DFT results

At the GGA-PBE level, Zn$_3$S$_2$Se (11$\bar{2}$0) [P3m1] (5.8 Å thick layer) shows an electron affinity of 3.59 eV.
At the rev-vdW-DF2 level, Cd$_2$Zn$_3$S$_5$ (11$\bar{2}$0) [R3m] (4.0 Å thick layer) shows an electron affinity of 3.91 eV.
At the r²SCAN level, MgSiO$_3$ (001) [C2/m] (22.2 Å thick layer) shows an electron affinity of 2.78 eV.
At the GGA-PBEsol level, B$_2$NP (11$\bar{2}$0) [P3m1] (7.2 Å thick layer) shows an electron affinity of 3.98 eV.
At the HSEsol level, AlGaMgO$_4$ (11$\bar{2}$0) [R3m] (7.9 Å thick layer) shows an electron affinity of 3.06 eV.
At the GGA-PBE level, Al$_3$N$_2$As (100) [Imm2] (9.9 Å thick layer) shows an electron affinity of 3.80 eV.
According to GGA-PBE, KCaCO$_3$F (11$\bar{2}$0) [P$\bar{6}$m2] (5.2 Å thick layer) has an electron affinity of 1.72 eV.
According to PBE+D3(BJ), a 2D form of Ti$_2$N$_2$ClBr [Pmm2] (thickness 1 layer) (remark: doubtful) has an electron affinity of 5.53 eV.
At the GGA-PBE level, In$_4$As$_3$Sb (11$\bar{2}$0) [P3m1] (6.7 Å thick layer) shows an electron affinity of 4.15 eV.
At the HSE level, a sheet of BiSbSTe2 shows an electron affinity of 4.37 eV.
According to HSE06@PBE, the (001) surface of monoclinic HfO2 [P21/c] (5.2 Å film) has an electron affinity of 2.22 eV. Experimentally, HfO2 (phase not stated) has an electron affinity of 2.7 eV.
At the GGA-PBE level, GaAlNP (11$\bar{2}$0) [P3m1] (8.9 Å thick layer) shows an electron affinity of 4.58 eV.
At the GGA-PBE level, AlBN$_2$ (11$\bar{2}$0) [P3m1] (4.3 Å thick layer) shows an electron affinity of 3.09 eV.
At the GGA-PBEsol level, the (100) surface of Cs2PdI6 [I4/mmm] (13.3 Å thick film) shows an electron affinity of 5.42 eV.
According to HSE, a 2D form of WMoTe$_4$ (at an in-plane biaxial strain of +0.8%) has an electron affinity of 3.68 eV.
According to r²SCAN, GaInO$_3$ (0001) [R$\bar{3}$] (18.8 Å thick layer) has an electron affinity of 3.92 eV.